Calculated properties

## a regular In-O bond near the interface of amorphous Al2O3 on bixbyite In2O3(001), 0.6 Å into the bixbyite In2O3 from interface 2, total charge 0, reaction: In-O + H2 → In-H + H-O
RPBE results
remark: one path at one site in one model; the end is hardly a minimum; not checked against measurements
final-state energy on the reaction path, measured from the unreacted neutral site and isolated H2: 2.46 eV

## Si(100)-(2×1), with one H on each dimer atom, reaction HfCp(OMe)3 → Hf(C5H5)(OMe)2* + OMe* (opening one of the surface's Si-Si bonds; HfCp(OMe)3 = (cyclopentadienyl)trimethoxohafnium), 1.18 nm² cell, gas at 10 Pa
transition-state theory on ωB97M-V//r2SCAN+rVV10 results
remark: r2SCAN+rVV10 missed its lab check on sticking probabilities; a lower path may exist; with estimated vibrations
log10(k/s⁻¹) from the adsorbed state at 250 °C: -8.0

## a-Al2O3 (7.2 OH/nm²), surface O atom (bonded to H and Al, and to Si of the adsorbate; 0.1 Å below the adsorbate-free surface's top heavy atom) beside intact adsorbed SiCl2, areal coverage of 0.90 per square nanometer
HSE06 ΔSCF on r2SCAN+rVV10 geometries results
remark: its lab check passed, but had no case like this; one small patch, and a learned potential made the glass; the surface is metastable, as it has a lower form; at best metastable, as a reacted form is lower; a bond of the surface opens
O 1s BE (vs. E_vac of the adsorbate-free surface, one-point calibration to experiment): 538.26 eV
oxygen 1s core-electron binding energy shift (ΔCEBE) from the same level in the substrate: 2.27 eV

## polar orthorhombic (Pca21) HfO2 with Si on 6.25% of the cation sites, in-plane lattice fixed to the polar phase's (111) plane at +2% biaxial strain, most stable orientation of this phase, one Hf30Si2O64 special quasirandom structure
LDA results
remark: not checked against measurements; the polar phase is strongly distorted; the best-oriented polar phase is strongly distorted
film energy relative to the polar orthorhombic phase (Pca2_1) film: 0.0 meV per formula unit

## fluorine substituting for oxygen in amorphous indium gallium zinc oxide (In:Ga:Zn = 2:1:1), O site, original bond lengths 1.97 Å (Zn) and 2.16, 2.18, 2.26 Å (In)
DD-PBE0 results
remark: a learned potential made the glass; not checked against measurements; one site in one model
(+1/-1) transition level below the conduction band: -0.40 eV

## Al on Pt's site in a stack of monoclinic HfO2(010) between Pt(111) electrodes, in the electrode's outer plane at interface 1, at a site bonded to 1 O + 9 Pt, 9.4×10¹³ per cm²
PBEsol results
remark: one site in one model
QTAIM atomic charge of Al: 2.17 e

## gas-phase EI fragmentation CrOCl2 + e⁻ → [CrOCl]⁺ + Cl + 2e⁻
PBE0-D3(BJ)//ωB97X-D3(BJ) results
remark: not checked against measurements; a ground state's spin is unsure
thermochemical reaction threshold ΔE(0 K): 12.86 eV

## clean copper (111) surface, reaction [C2H3O2]* + AlMe3 → Me* + [C2H3O2]AlMe2* (AlMe3 = trimethylaluminium) at a full inhibitor layer of acetic acid (bound by AcOH → C2H3O2* + ½ H2; 6.7 per nm²), 1.48 nm² supercell
rev-vdW-DF2//r2SCAN+rVV10 results
remark: not checked against measurements
energy of the adsorbed products relative to the separated reactants: -1.33 eV

## S–Pb pair (neutral atoms, isolated), spin treatment: unrestricted, state: lowest found
scalar-relativistic r2SCAN results
mean-square total spin ⟨S²⟩ at a distance of 2.2 Å: 0.00

## a-TiO2 (4.1 OH/nm²), reaction O-[C4H12NSi]* + Ti(NMe2)4 → O-Ti(NMe2)3* + [C4H12NSi]NMe2* (Ti(NMe2)4 = tetrakis(dimethylamido)titanium) at a full inhibitor layer of bis(dimethylamino)dimethylsilane (bound by SiMe2(NMe2)2 + H* → SiC4H12N* + C2H7N; 2.0 per nm²), 1.46 nm² supercell
rev-vdW-DF2//r2SCAN+rVV10 results
remark: not checked against measurements; one patch of a glass that a learned potential made
energy of the adsorbed products relative to the separated reactants: -0.11 eV

## bare, unpassivated (110) RuAl, O atom (bonded to C) of intact adsorbed CO, areal coverage of 1.00 per square nanometer
PBEsol ΔSCF on r2SCAN+rVV10 geometries results
remark: its lab check passed, but had no case like this
EB(O 1s) (EF = 0, calibrated to one experimental line): 531.82 eV

## the gas-phase ligand exchange Al(CH3CH(CH3)O)(CH3)2 + AlCl3 → Al(CH3)2Cl + Al(CH3CH(CH3)O)Cl2
ωB97X-D3(BJ) results
R_Al–O (reacting bond in reactant 1): 1.70 Å
Mayer bond order of the reacting Al-O bond in the first reactant: 1.14
Hirshfeld charge of Al in the first reactant: 0.61 e
length of the reacting Al–Cl bond in the second reactant: 2.07 Å
Mayer bond order of the second reactant's reacting aluminum–chlorine bond: 1.27
Hirshfeld charge of the aluminum atom in the second reactant: 0.54 e

## Ar–Pb pair (neutral atoms, isolated), lowest electronic state found, relative to the separated-atom limit
scalar-relativistic Hartree-Fock results
remark: not checked against measurements
E_int at R = 0.3 Å: 8562.4 eV
E_int at R = 0.35 Å: 5787.6 eV
E_int at R = 0.4 Å: 4023.7 eV
E_int at R = 0.45 Å: 2867.2 eV
E_int at R = 0.5 Å: 2097.2 eV
E_int at R = 0.6 Å: 1204.3 eV

## NO adlayer on the Al-terminated Al3Ti(110) surface, surface cell area 1.4 nm²
rev-vdW-DF2 results
remark: not checked against measurements; the surface itself rearranges
average chemisorption or physisorption energy per adsorbate at 4.3 per nm², negative if bound: -2.93 eV

## Cu-doped stepped Rh(211) (one dopant atom on the Rh site 4.5 Å below the surface)
rev-vdW-DF2 results
Δz of Cu from the topmost clean-surface atoms (positive outward): -4.56 Å
deviation of the copper atom from the regular lattice position: 0.01 Å
shortest Cu–Rh distance: 2.67 Å
Bader charge on Cu: 0.21 e
largest atomic displacement in the host lattice: 0.02 Å

## HNEtMe adsorbed on bare monoclinic HfO2(-111), non-dissociative adsorption, θ = 0.76 nm⁻²
RPBE-D3//r2SCAN+rVV10 results
ΔE_ads (negative means binding): -1.48 eV

## CuAu-type In0.5Ga0.5As, H(i)–V(In) complex, In and Ga in alternate (001) planes (the real alloy is mostly random), charge -2, atom: Ga with 4 As at 2.44 to 2.52 Å, 4.1 Å from the defect
HSE06 ΔSCF on r2SCAN geometries results
remark: such values missed their lab check, which had only other elements; one k-point can split like atoms by about 0.3 eV
Ga 2p core-level shift (CLS) referenced to the ideal bulk crystal: -0.59 eV

## gas-phase reaction WCl5 + SiH3OSiOSiH3 → W(SiCl(OSiH3)2)Cl4, second reactant: a molecular model of a twofold Si, which is a silylene; surface modeled: silica
collision theory for hard spheres 5 Å across results
remark: not checked against measurements; no saddle was found, and the real rate may be far lower
log10 k∞ at 100 °C (upper limit, k∞ in cm³ molecule⁻¹ s⁻¹): -9.6
log10 k∞ at 200 °C (upper limit, k∞ in cm³ molecule⁻¹ s⁻¹): -9.6
log10 k∞ at 300 °C (upper limit, k∞ in cm³ molecule⁻¹ s⁻¹): -9.5
log10 k∞ at 400 °C (upper limit, k∞ in cm³ molecule⁻¹ s⁻¹): -9.5

## amorphous mixed oxide of indium, gallium and zinc in the atomic proportions 2:2:1, O atom (neighbours Ga at 1.94 Å (which has 5 O), In at 2.05 Å (4 O), In at 2.17 Å (6 O), In at 2.34 Å (6 O)), quenched sample no. 7, free of defects
LAK ΔSCF on r2SCAN geometries results
remark: not checked against measurements; a learned potential made the glass
ΔEB(O 1s) with respect to the pristine-film O average: 0.46 eV

## slab model of the tetragonal ZrO2 (112) surface (P42/nmc, free-standing, 4 cation layers), Miller indices referred to a 3.6 × 3.6 × 5.2 Å cell, clean surface
r2SCAN+rVV10 results
remark: not checked against measurements; the film left that phase as it relaxed, and what it became depends on the search
distance between cation planes 1 and 2, counting inward from the surface (average of top and bottom faces): 1.163 Å
distance between cation planes 2 and 3, counting inward from the surface (average of top and bottom faces): 2.582 Å

## reaction CH3CH(C)NCHCNCCH2* + O* → CH3CH(C)NCHCNCCH* + OH* on the Ni(111) surface
rev-vdW-DF2 results
remark: not checked against measurements
reaction energy with each species adsorbed separately: 0.10 eV

## gas-phase reaction MoOF4 + SiH(OSiH3)3 → Mo(Si(OSiH3)3)(OH)F4, second reactant: a molecular model of a hydride; surface modeled: silica
transition-state theory with Eckart tunneling on r2SCAN-D4//ωB97X-D3(BJ) results
remark: not checked against measurements
log10 rate constant (cm3 molecule-1 s-1, 100 °C, high-P limit): -43.1
log10 rate constant (cm3 molecule-1 s-1, 200 °C, high-P limit): -37.3
log10 rate constant (cm3 molecule-1 s-1, 300 °C, high-P limit): -33.4
log10 rate constant (cm3 molecule-1 s-1, 400 °C, high-P limit): -30.6

## magnesium- and titanium-codoped wurtzite AlN, with 16.7% and 16.7% of cation sites occupied, respectively, (0001)-oriented film at +2% biaxial strain, single Al32Mg8Ti8N48 special quasirandom structure
PBEsol results
remark: the same calculation in r2SCAN+rVV10 missed its lab check
in-plane optical dielectric constant (perpendicular to c): 5.47
εzz^∞ (z ∥ c): 5.91

## CuAl2-type AgIn2
PBEsol + Boltzmann transport results
remark: the same calculation in r2SCAN missed its lab check
a-axis phonon-limited resistivity at 673 K: 21.4 micro-ohm cm
ρc(673 K), phonon-limited: 23.6 micro-ohm cm
orientationally averaged phonon-limited resistivity at 673 K: 22.1 micro-ohm cm

## SnMo6Se8 Chevrel phase
r2SCAN results
lattice parameter a (hexagonal setting): 9.629 Å
c (hexagonal axes): 11.944 Å

## exit-channel complex of the gas-phase TaBr5 + Al(CH3)2Cl → TaBr4Cl + Al(CH3)2Br ligand exchange, calculated as a singlet
r2SCAN-D4//ωB97X-D3(BJ) results
remark: not checked against measurements
H(298 K) − ΣH(free reactants, 298 K): -84.9 kJ mol⁻¹

## CH3C(CH2)OH on Al/Rh-terminated RhAl(110)
detailed balance with unit sticking on rev-vdW-DF2 results
remark: this method missed its lab check on binding energies
common logarithm of the desorption rate coefficient k_des in s⁻¹ at 200 °C: 6.6
common logarithm of the desorption rate coefficient k_des in s⁻¹ at 300 °C: 8.5
common logarithm of the desorption rate coefficient k_des in s⁻¹ at 400 °C: 9.9

## amorphous InGaZnO4, In atom (bonded to 6 O; 3.80 Å from the defect) at interstitial H (charge -1; as H on metal; nearest metals In at 1.7 Å, Ga at 2.4 Å, In at 2.6 Å, In at 3.1 Å and In at 3.2 Å)
r2SCAN results
remark: such values missed their lab check, which had only other elements; a learned potential made the glass; usually not the lowest form at this charge
¹¹⁵In NQCC (C_Q): -115 MHz
electric field gradient asymmetry parameter: 0.16

## gas-phase dissociative electron attachment e⁻ + TiCl4(NMe3) → TiCl3(NMe3)⁻ + Cl
PBE0-D3(BJ)//ωB97X-D3(BJ) results
remark: not checked against measurements
thermochemical reaction threshold ΔE(0 K): 1.61 eV

## (0001) face of beta-Si3N4 bearing 6.0 NH2 and 6.0 NH species per square nanometre, C atom (in C10H14IrO4; bonded to O and 2 C; one of 4 alike) of the adsorbed product of the step N-H* + Ir(acac)3 → N-Ir(acac)2* + Hacac, areal coverage of 0.67 per square nanometer
r2SCAN ΔSCF on r2SCAN+rVV10 geometries results
remark: not checked against measurements; the product may have lower forms
initial-state part of the C 1s shift (relative to C bonded to O and 2 C in gaseous Ir(acac)3): 0.07 eV

## SiH3SiH adsorbate on the Si termination of TiSi(210) (axis convention b < c < a)
rev-vdW-DF2 results
remark: this method missed its lab check
ΔE_form (ref. SiH4(g) and H2(g)): -1.25 eV

## CuAu-ordered Ga0.5Al0.5As, Er(Al), ordered alloy, chemical potentials referenced to the elemental phases
rev-vdW-DF2 with HSE06 band edges results
remark: the guest's 4f shell is frozen; not checked against measurements
energy of defect formation with the Fermi level at the gap centre: 0.25 eV
ground-state defect charge for EF − EV = Eg/2: 0.00 e